DFT results

At the AM05 level, Al1 Ca2 Sc2 Se6 [C2/m] (remark: doubtful: it includes the strain energy of another functional's geometry) shows an energy of mixing from Ca2Sc3Se6 and Ca2Al3Se6 in the C2/m structure of 6.086 meV/atom.